First-principles data

Q: What does detailed balance with unit sticking on optB88-vdW//rev-vdW-DF2 give for W(C₆H₆)₂ adsorbed on the W (110) facet (remark: the same calculation in rev-vdW-DF2 missed its lab check on binding energies)?
A: The base-10 logarithm of the desorption rate constant in s⁻¹ at 200 °C is -2.5, the base-10 logarithm of the desorption rate constant in s⁻¹ at 300 °C is 0.7 and the base-10 logarithm of the desorption rate constant in s⁻¹ at 400 °C is 2.9.

Task: estimate the rev-vdW-DF2 result for solid Al2(C6H11O)2Cl4 (C6H11O has SMILES [O-]C1CCCCC1) (molecular crystal in the P1̄ structure, primitive cell of 1 formula unit).
Answer: D_calc 1.497 g/cc and lowest zone-center optical phonon frequency 50 cm⁻¹

Task: estimate the harmonic transition-state theory on r2SCAN+rVV10//rev-vdW-DF2 result for the reaction Hdmap* → dmap* + H* on Ni-terminated δ-Ni2Si(100) (axes b < a < c) (Hdmap: 1-dimethylamino-2-propanol, dmap: 1-dimethylamino-2-propoxide) (remark: the same calculation in rev-vdW-DF2 missed its lab check on barriers).
Answer: log10 of the forward rate coefficient in s⁻¹ at 200 °C 4.5, log10 of the forward rate coefficient in s⁻¹ at 300 °C 5.9, log10 of the forward rate coefficient in s⁻¹ at 400 °C 6.9, log10(k_rev/s⁻¹) at 300 °C, per site at unit coverages 1.4 and reactive sticking coefficient at 300 °C (log10) 0.0

Q: What does PBEsol on r2SCAN geometries give for an Rb atom dissolved interstitially in amorphous Al₂O₃ (Fermi level at the middle of the band gap) (remark: not checked against measurements; a learned potential made the glass)?
A: The thermodynamically stable charge state is 1 e.

Q: What does PBE0-D3(BJ) give for the gas-phase reaction Zr(NHiPr)(NMe2)3 → Zr(NH2)(NMe2)3 + propene?
A: The absolute wavenumber of the transition state's imaginary normal mode is 940 cm⁻¹, the breaking C-H bond length in the transition state is 1.721 Å, the breaking N-C bond length in the transition state is 1.536 Å and the N-H distance of the forming bond at the TS is 1.148 Å.

Task: estimate the B2GP-PLYP-D3(BJ)//ωB97X-D3(BJ) result for the gas-phase dissociative ionization e⁻ + AlCl(OtBu) → AlCl + OtBu⁺ (rearranged) + 2 e⁻ (remark: not checked against measurements).
Answer: minimum energy thermochemically required for the reaction at 0 K 8.82 eV

Task: estimate the r2SCAN+rVV10 result for a polar o-phase (Pca21) Hf₀.₅Zr₀.₅O₂ (011) film with 8 layers of metal ions and vacuum on both sides (polarization along c, alternating Hf and Zr planes, 1 F⁻ adsorbed on the positive surface and as many H⁺ on the negative surface per 37 Å² cell) (remark: not checked against measurements).
Answer: average Bader charge on the cations of cation plane 7, counting from the surface with positive polarization charge 2.68 e and average Bader charge on the cations of cation plane 8, counting from the surface with positive polarization charge 2.62 e

Task: estimate the r2SCAN ΔSCF on r2SCAN+rVV10 geometries result for a Cl atom (in AlCl; bonded to Al) of the adsorbed product of the step O-H* + O-AlCl2* → (O)2AlCl* + HCl (earlier: AlCl3 monomer binds at O-H and loses Cl as HCl) on Si(100)-(2×1), with one OH and one H on each dimer, and every OH on the same side of the row (coverage 0.85 per nm²) (remark: not checked against measurements; the product may have lower forms).
Answer: ΔEB(Cl 2p3/2) relative to Al-bonded Cl in AlCl₃ gas -1.67 eV, initial-state component of the Cl 2p3/2 binding energy shift with respect to Cl bound to Al in gaseous AlCl₃ -0.56 eV and core-hole screening part of the Cl 2p3/2 CLS relative to Cl bonded to Al in an isolated AlCl₃ molecule -1.11 eV

Q: What does transition-state theory on r2SCAN+rVV10 give for the reaction Mo(C6H6)2 → C12H11Mo* + H* (by C-H scission) on clean molybdenum (110) surface (1.12 nm² supercell, gas pressure 10 Pa) (remark: this method missed its lab check on sticking probabilities; crowded by its periodic images; the adsorbed molecule has a nearly broken bond)?
A: The Arrhenius activation energy Ea with the adsorbed state as initial state, T = 250 °C is 1.07 eV, the log₁₀ of the Arrhenius prefactor for the surface reaction starting from the adsorbed state, in s⁻¹, at 250 °C is 13.3 and the log10 of the forward rate constant from the adsorbed state (s⁻¹) at 250 °C is 2.9.

Q: What does r2SCAN+rVV10 give for the reaction Ru(tmm)(CO)3 → Ru(tmm)(CO)2* + CO* (Ru(tmm)(CO)3 = tricarbonyl(trimethylenemethane)ruthenium) at a full inhibitor layer of butanethiol (bound by BuSH → C4H9S* + H*; 5.1 per nm²), less one molecule per cell, on pristine C54-TiSi₂(001) (supercell area of 1.57 nm²) (remark: not checked against measurements; the slab has a lower form)?
A: The energy change of reaction from isolated reactants to adsorbed products is 0.32 eV.

Task: estimate the transition-state theory on ωB97M-V//r2SCAN+rVV10 result for the reaction O-H* + HfCp2Cl2 → O-Hf(C5H5)Cl2* + CpH (HfCp2Cl2 = dichlorobis(cyclopentadienyl)hafnium) at a full inhibitor layer of bis(dimethylamino)dimethylsilane (bound by SiMe2(NMe2)2 + H* → SiC4H12N* + C2H7N; 2.1 per nm²) on a-SiO₂ (4.1 OH/nm²) (1.45 nm² supercell, gas pressure 10 Pa) (remark: not checked against measurements; one patch of a glass that a learned potential made; the slab has a lower form; with estimated vibrations).
Answer: log10 of the forward rate constant from the adsorbed state (s⁻¹) at 250 °C -11.1

Q: What does DFT-r2SCAN give for the Sigma 17 (410)[001] symmetrical tilt GB in ZrN with the NaCl structure (remark: not checked against measurements)?
A: The work of separation from the relaxed surface energies of the pristine crystal is 1.68 J/m^2 and the ideal brittle fracture energy of the perfect lattice on the GB planes is 3.93 J/m^2.

Task: estimate the r2SCAN+rVV10//rev-vdW-DF2 result for CH₃NHC adsorbed on the Co (0001) facet (remark: the same calculation in rev-vdW-DF2 missed its lab check).
Answer: formation energy taking CH₄(g), NH₃(g) and H₂(g) as reference states 2.26 eV

Task: estimate the r2SCAN+rVV10 result for Cd-substituted polar orthorhombic ZrO₂ with Cd on 3.12% of cation sites and 1.56% of the O sites vacant to compensate it (fully relaxed at zero stress, one Zr₃₁CdO₆₃ special quasirandom structure, uniform switching path that exchanges the polar and spacer layers).
Answer: V/N_cation at the transition state 34.12 Å3 and computed bandgap (at the transition state) 3.88 eV

Task: estimate the r2SCAN+rVV10//rev-vdW-DF2 result for the reaction IrCp(CO)2* → Ir(cyclo[CCHCHCHCH])(CO)2* + H* on Al/Ir-terminated IrAl(110) (remark: the same calculation in rev-vdW-DF2 missed its lab check).
Answer: intrinsic activation energy of the surface step, from the adsorbed reactant 0.62 eV and TS energy vs. gas-phase reactant -2.67 eV

Q: What does DFT-HSE06 give for an O vacancy in amorphous In-Ga oxide (In:Ga = 1:1) (180-atom sample no. 2) (remark: a learned potential made the glass; not checked against measurements; the RPA puts such levels lower in energy; corrected for the glass's own relaxation)?
A: The depth of the thermodynamic transition level ε(+2/0) below the CBM, using the most stable site for each charge is -0.19 eV.

Q: What does r2SCAN+rVV10 on r2SCAN geometries give for a single interstitial Ru atom in a-SiBCN:H with 8% H (ground-state site in each structural model, averaged over models) (remark: not checked against measurements; the glass is a bond-switching model; the guest binds to a flaw of the glass in some cells; charge or spin leaves the guest in some cells)?
A: The trap level Et − Ev (2+/+) is 0.34 eV and the trap level Et − Ev (+/0) is 0.67 eV.

Q: What does HSE06 ΔSCF on r2SCAN geometries give for the O atom (of those within 4 Å) whose 1s level changes most at interstitial H (charge -1) in amorphous InGaZnO₄ quenched at 3 K/ps (remark: not checked against measurements; a learned potential made the glass; without the cell's charged background, about 0.2 eV higher per unit of positive charge; most sites include a lasting rearrangement of the glass; most sites probably have a lower form)?
A: The O 1s core-level shift (CLS) averaged over 28 sites and referenced to the mean O binding energy in the defect-free film is -0.32 eV, the minimum ΔEB(O 1s) over 28 sites, referenced to the mean for O in the defect-free film is -1.16 eV, the Eb(O 1s, highest of 28 sites) − Eb(O 1s, defect-free film mean) is 0.77 eV, the average O 1s binding energy of the 3 sites bonded to 2 Ga and 1 Zn minus the average for O in the defect-free film is -0.15 eV, the O 1s BE shift vs. the defect-free film's O mean (average of the 5 sites with 2 In, 1 Ga, and 1 Zn nearest neighbors) is -0.11 eV and the average O 1s binding energy of the 4 sites bonded to 1 In and 2 Ga minus the average for O in the defect-free film is -0.23 eV.

Q: What does harmonic transition-state theory on rev-vdW-DF2 give for the reaction Al(EtCp)Cl2* → Al(EtCp)Cl* + Cl* on Al/Ni-terminated NiAl(110) (remark: this method missed its lab check on barriers)?
A: The log10 of the forward rate coefficient in s⁻¹ at 200 °C is 10.4, the log10 of the forward rate coefficient in s⁻¹ at 300 °C is 10.8, the log10 of the forward rate coefficient in s⁻¹ at 400 °C is 11.1, the log10(k_rev/s⁻¹) at 300 °C, per site at unit coverages is 11.9 and the reactive sticking coefficient at 300 °C (log10) is 0.0.

Task: estimate the rev-vdW-DF2 result for the cyclic surface species cyclo[CH₂CH₂CH₂CH₂CH] on the mixed cobalt/silicon-terminated CoSi₂(110) face.
Answer: adsorbate net charge from Bader charge analysis -0.60 e, adsorption-induced work function shift Δφ for a surface area of 1.21 nm² per adsorbate -0.50 eV and ω_max of the adsorbate (harmonic) 2995 cm⁻¹

Task: estimate the scalar-relativistic CCSD(T) result for an isolated Ca⁰–La⁰ atom pair (ΔE = E_pair − ΣE_atom, lowest electronic state identified) (remark: not checked against measurements).
Answer: pair potential V(r) at r = 0.4 Å 3479.4 eV, pair potential V(r) at r = 0.45 Å 2541.3 eV, pair potential V(r) at r = 0.5 Å 1882.9 eV, pair potential V(r) at r = 0.6 Å 1048.9 eV, pair potential V(r) at r = 0.7 Å 626.7 eV and pair potential V(r) at r = 0.8 Å 401.4 eV

Q: What does DFT-HSE06 give for Co substituting for Hf (Co(Hf)) in monoclinic hafnium oxide [P2₁/c, monoclinic] (charge 0, spin 5/2, about C1 symmetry, nucleus: O with 1 Co at 2.13 Å and 2 Hf at 2.22 to 2.25 Å, 2.13 Å from the atom with the most spin) (remark: a lower, rearranged state exists)?
A: The p-projected spin magnetization within the atom's PAW sphere is 0.732 electrons.

Task: estimate the rev-vdW-DF2 result for SiBrN(CH₃)₂ on Si-terminated Mo₃Si(110) (remark: this method missed its lab check).
Answer: formation energy referenced to gas-phase CH₄, NH₃, SiH₄, HBr and H₂ -0.90 eV

Task: estimate the RPBE result for Th replacing Ir at the Σ5 [001](210) symmetrical tilt boundary of fcc Ir (uniaxial tensile strain along the GB normal at 0 K with fixed transverse dimensions, one thorium atom per 0.17 nm² of GB, bicrystal of 30 sites, 3.9 Å wide at its narrowest, 13 Å between GBs) (remark: not checked against measurements; usually a few % past an instability).
Answer: peak normal stress σ_max in an ab initio tensile test 21.4 GPa

Q: What does DFT-r2SCAN give for an O atom (bonded to 2 Ga and 1 Zn; 2.56 Å from the defect) at an O vacancy (charge +2; the missing O was bonded to 3 Ga; nearest metals Ga at 2.4 Å, Ga at 2.5 Å, Ga at 2.6 Å, Ga at 2.8 Å and Zn at 3.0 Å) in amorphous Ga-Zn mixed oxide with a molar Ga-to-Zn ratio of 2:1 (remark: not checked against measurements; a learned potential made the glass; includes a lasting rearrangement of the glass; without the cell's charged background, about 0.2 eV higher per unit of positive charge; with the core hole its sign may differ)?
A: The initial-state O 1s core-level shift (CLS) from the mean O binding energy in the defect-free film is 0.25 eV and the initial-state contribution to the O 1s binding energy shift, referenced to the same atom with no defect present is 0.29 eV.

Task: estimate the DFT-r2SCAN result for an O atom (neighbours Zn at 2.03 Å (which has 4 O), In at 2.10 Å (5 O), In at 2.11 Å (6 O), In at 2.17 Å (6 O); 3.94 Å from the defect) at an O vacancy holding one H (charge -1; as H on metal; the missing O was bonded to 1 In and 3 Zn; nearest metals Zn at 1.6 Å, Zn at 1.8 Å, In at 2.0 Å, Zn at 2.2 Å and Zn at 3.1 Å) in amorphous In-Ga-Zn oxide (In:Ga:Zn = 5:1:6) (remark: not checked against measurements; a learned potential made the glass; it may ionize in a larger cell; metals trap two of the electrons, and in HSE06 such forms are almost never as stable as charge +1; without the cell's charged background, about 0.2 eV higher per unit of positive charge; with the core hole its sign may differ).
Answer: initial-state O 1s core-level shift (CLS) from the mean O binding energy in the defect-free film -0.20 eV and initial-state contribution to the O 1s binding energy shift, referenced to the same atom with no defect present -0.61 eV

Task: estimate the r2SCAN ΔSCF on r2SCAN+rVV10 geometries result for a C atom (bonded to 3 H and N; one of 6 alike) of intact adsorbed HfCp(NMe2)3 on bare Cu(111) (coverage 0.67 per nm²) (remark: its lab check passed, but had no case like this).
Answer: carbon 1s electron binding energy below the Fermi level after calibration against a single experimental peak 285.63 eV

Task: estimate the RPBE//rev-vdW-DF2 result for *CH₂CHCHCH + *O → *CHCHCHCH + *OH on Ru(0001) (remark: not checked against measurements).
Answer: surface reaction energy ΔE, each adsorbate in its own cell 0.38 eV

Task: estimate the LC-ωPBE-D3(BJ)/SMD//B3LYP-D4 result for Ga-As bond breaking by H₃PO₄(aq) in GaAs modeled as a Ga(OH)₂(H₂O)-AsH₂ cluster (with 2 extra explicit water molecules and 1 M etchant, route where the new group first attaches to the metal) (remark: this method missed its lab check; the metal has fewer neighbors than in many solids, so may react far more easily than its film; the metal may hold too few waters; ωB97M-V's barriers on metals are below measured ones).
Answer: Gibbs free energy barrier at 25 °C (largest rise from the reactants or any preceding minimum) 50.1 kJ/mol and log10 of the pseudo-first-order Eyring rate constant per bond in s⁻¹ at 25 °C and 1 mol/L etchant 4.0

Q: What does scalar-relativistic r2SCAN give for an isolated Kr⁰–Pb⁰ atom pair (ΔE = E_pair − ΣE_atom, lowest electronic state identified) (remark: not checked against measurements; lacks spin-orbit coupling, which matters here)?
A: The pair potential V(r) at r = 3 Å is -0.026 eV and the pair potential V(r) at r = 3.25 Å is -0.086 eV.

Q: What does r2SCAN+rVV10 give for wurtzite Ga0.75Sc0.25N with La on 8.33% of the cation sites (stress-free, one quasi-random Ga32Sc12La4N48 cell, single domain)?
A: The frozen-ion piezoelectric constant e33 is -0.88 C/m2, the ion-relaxation contribution to e33 is 2.76 C/m2 and the elastic constant C33 without internal-strain relaxation is 348 GPa.

Q: What does HSE06 (partly with r2SCAN force constants) + T-matrix and Boltzmann transport give for Se substituting for O (Se(O)) in zinc oxide (charge state 0, 1×10²⁰ defects per cm³) (remark: the same calculation in r2SCAN missed its lab check)?
A: The average inverse relaxation time for phonon-defect scattering at 1.5 THz (force-constant change ΔK only) is 1.6 ns⁻¹, the average inverse relaxation time for phonon-defect scattering at 2 THz (force-constant change ΔK only) is 9.7 ns⁻¹, the average inverse relaxation time for phonon-defect scattering at 3 THz (force-constant change ΔK only) is 49 ns⁻¹ and the average inverse relaxation time for phonon-defect scattering at 4 THz (force-constant change ΔK only) is 42 ns⁻¹.